First-principles data

1. mixed OH- and H-terminated Ge(100)-(2×1), one of each on every dimer, OH all on one side of the dimer row, reaction O-H* + SiH(NMe2)3 → O-SiH(NMe2)2* + HNMe2 (first ligand exchange), 1.28 nm² cell: r²SCAN+rVV10 d(H–N) at the TS (bond formed) 1.05 Å, d(Si–O) at the TS (bond formed) 2.47 Å, transition-state interatomic distance of the O–H bond broken in the reaction 1.64 Å, transition-state interatomic distance of the Si–N bond broken in the reaction 1.88 Å, lower bound on ν‡ (imaginary mode, absolute value) 100 cm⁻¹
2. Si(111), with one H on each top Si atom, reaction Si-H* + Zr(NMe2)4 → Si-Zr(NMe2)3* + HNMe2 (ligand exchange on a hydrogen-ended surface), 1.15 nm² cell: r²SCAN+rVV10 TS bond length of the new H-N bond 1.33 Å, TS bond length of the new Zr-Si bond 4.71 Å, saddle-point distance R(Si···H) of the bond broken in the reaction 1.81 Å, saddle-point distance R(Zr···N) of the bond broken in the reaction 2.18 Å, imaginary wavenumber of the transition state (lower limit) 914 cm⁻¹
3. α-cristobalite SiO2(101) surface with a single-silanol density of 4.9 nm⁻², reaction O-Ga(NMe2)2* + H → O-Ga(NMe2)* + HNMe2 (ligand's removal by a hydrogen atom; following O-H* + Ga(NMe2)3 → O-Ga(NMe2)2* + HNMe2; the grafted Ga is bonded to one O and one OH of the surface), 1.63 nm² cell: r²SCAN+rVV10 (remark: the saddle may be that of another motion) d(H–N) at the TS (bond formed) 2.62 Å, transition-state interatomic distance of the Ga–N bond broken in the reaction 1.88 Å, lower bound on ν‡ (imaginary mode, absolute value) 214 cm⁻¹
4. W(110) with an ordered (2×1) O adlayer in triply coordinated sites at θ = 1/2, reaction N2H4 → NHNH2* + H* (dissociative adsorption), 1.13 nm² cell: r²SCAN+rVV10 transition-state interatomic distance of the H–N bond broken in the reaction 1.35 Å, lower bound on ν‡ (imaginary mode, absolute value) 743 cm⁻¹